First-principles data

ordered Sr0.5Ca0.5F2 [P4/mmm, #123], (101) face, 9.7-Å-thick slab by DFT-PBEsol → surface energy 0.4 J/m2
HLaS [P4/nmm, #129], (100) face, 12.2-Å-thick slab by DFT-PBE → surface energy 0.9 J/m2
HInO2 [Pmn2_1, #31], (100) face, 6.5-Å-thick slab by revPBE+D3(BJ) (remark: doubtful: it includes the strain energy of another functional's geometry) → surface energy 1.4 J/m2
Ta2MoCo [Fm-3m], (110) surface, 6.6 Å film by PET-OMat-S (machine-learned potential) → surface energy 2.4 J/m2